Task: estimate the DFT (PBEsol) result for a freestanding sheet of antimony sulfide (uniaxial strain of -2% in the sheet plane, transverse to the shortest primitive vector).
Answer: electron affinity (EA) 4.29 eV

Task: estimate the DFT (PBE) result for Nb4SiCN2 (C2/m).
Answer: formation energy per atom -0.68 eV/atom

Task: estimate the DFT (PBEsol) result for Sn8Cu5Au3 (Pm) (under uniaxial strain of +1% in the [001] direction).
Answer: lattice parameter a 7.235 angstrom, lattice constant b 4.204 angstrom, lattice parameter c 10.49 angstrom, calculated density 9.668 g/cm3, mean nearest-neighbour (NN) spacing 2.622 angstrom and shortest Au–neighbor distance in the first coordination shell 2.596 angstrom

Task: estimate the DFT (PBEsol) result for titanium aluminide (P4/nmm) ([110] axis strained by +3%, remaining dimensions unchanged) (remark: doubtful).
Answer: E(ε) − E(0) 5.907 meV per atom

Task: estimate the DFT (PBE) result for Ni8PdPtFe2 (Pm).
Answer: N(E) within ~0.4 eV of E_F 1.086 states/eV per atom, spin polarization P close to the Fermi level -55.79 % and largest atomic spin magnetic moment 2.951 μ_B

Task: estimate the DFT (r2SCAN) result for zincblende aluminum phosphide (+0.8% (001) biaxial strain).
Answer: CBM effective mass 0.33 m_e

Q: What does DFT (PBEsol) give for Co2RhNi (P3m1) (in the RuRhCo2 lattice)?
A: The N(E) within ~0.2 eV of E_F is 1.157 states/eV per atom, the average Fermi velocity is 2.781 10⁵ m/s, the spin polarization P close to the Fermi level is -45.11 %, the largest atomic spin magnetic moment is 1.774 μ_B, the free-carrier plasma energy averaged over all directions is 5.542 eV and the in-plane Drude plasma frequency is 6.013 eV.

Task: estimate the EAM (force field) result for CoNiCu2 (Cmmm).
Answer: VRH shear modulus G 68.15 GPa, Hill-averaged Young's modulus 177.0 GPa, Poisson's ratio (Voigt–Reuss–Hill average) 0.298, polycrystalline P-wave velocity 5.155 km s⁻¹, aggregate shear-wave velocity V_S 2.763 km s⁻¹ and Θ_D (elastic) 408.4 K

Q: What does HSE06@PBE give for AlGaInP3 (P3m1) (relaxed from P3m1 polymorph 2)?
A: The theoretical minimum direct band gap is 1.693 eV.

Task: estimate the PET-MAD-S 1.6 (machine-learned potential) result for Ni4WNb3Si4 (Pm) (-1.6% (001) biaxial strain).
Answer: volume 12.9 Å³ per atom

Q: What does DFT-LDA give for a sheet of WMoO6 (+2.4% biaxial strain in its plane) (remark: doubtful)?
A: The electron affinity (EA) is 6.68 eV.

Task: estimate the DFT (PBE) result for RuBC (P-6m2) (remark: not the ground state).
Answer: calculated density 7.606 g/cm3, mean nearest-neighbour (NN) spacing 1.925 angstrom, lattice parameter a 2.732 angstrom, lattice parameter c 4.184 angstrom and mean Ru-site bond distance (CN = 12) 2.620 angstrom

Q: What does AM05 give for Al2GaF9 (P4/mmm)?
A: The CBM effective mass is 0.67 m_e.

Task: estimate the DFT (PBEsol) result for ZnNi4Mn2Ge (C2/m) (under uniaxial strain of -1.2% in the [001] direction).
Answer: lattice parameter a 7.680 angstrom, lattice constant b 3.726 angstrom, lattice parameter c 7.321 angstrom, calculated density 8.704 g/cm3, mean nearest-neighbour (NN) spacing 2.477 angstrom and shortest Mn–neighbor distance in the first coordination shell 2.474 angstrom

Task: estimate the DFT-LDA result for NbHf2LuO8 (Cmm2) (in the TiHf2NbO8 lattice).
Answer: theoretical minimum direct band gap 2.908 eV

Task: estimate the DFT (PBE) result for Ge5C3 (Amm2).
Answer: lattice parameter a 3.359 angstrom, lattice constant b 7.039 angstrom, lattice parameter c 10.36 angstrom, calculated density 5.413 g/cm3, mean nearest-neighbour (NN) spacing 1.991 angstrom and shortest Ge–neighbor distance in the first coordination shell 2.011 angstrom

Task: estimate the rev-vdW-DF2 result for InB2As3 (Fmm2) (remark: doubtful).
Answer: N(E) within ~0.2 eV of E_F 0.095 states/eV per atom

Task: estimate the rev-vdW-DF2 result for HfPtS2Se2 (P3m1).
Answer: volume 21.8 Å³ per atom

Experiment gives AlSb (F-43m) a shear modulus of 33 GPa (polycrystal, 298 K), a Young's modulus of 83 GPa (polycrystal, 298 K), a C11 of 87.69 GPa (zinc blende, 300 K), a C12 of 44.27 GPa (single crystal, 300 K) and a C44 of 41.55 GPa (sphalerite, 300 K, ultrasonic wave propagation).
Q: What does DFT (r2SCAN) give for aluminum antimonide?
A: The VRH shear modulus G is 32.33 GPa, the Hill-averaged Young's modulus is 81.27 GPa, the elastic stiffness c11 is 85.90 GPa, the elastic stiffness c12 is 40.61 GPa and the elastic stiffness c44 is 41.05 GPa.

Q: What does WC give for FeMnO3 (R3c) (remark: not the ground state; doubtful)?
A: The N(E) within ~0.2 eV of E_F is 1.172 states/eV per atom and the spin polarization P close to the Fermi level is -1.03 %.

Task: estimate the DFT (PBE) result for Ti2SrPbO6 (P4mm) (in the BaSrTi2O6 lattice).
Answer: mean nearest-neighbour (NN) spacing 2.052 angstrom and mean Pb-site bond distance (CN = 12) 2.864 angstrom

Task: estimate the MACE-MPA-0 (machine-learned potential) result for AsNbO4 (Pnna).
Answer: volume 14.3 Å³ per atom

Q: What does DFT (r2SCAN) give for Pt8GeSi7 (Pm) (-1.5% (010) biaxial strain)?
A: The longest center-to-vertex distance in the Pt coordination polyhedron is 2.977 angstrom and the relative change in the (010) interplanar spacing is 1.838 %.

Q: What does DFT (PBEsol) give for AlIn3Sb2As2 (C2)?
A: The Θ_D (elastic) is 232.9 K.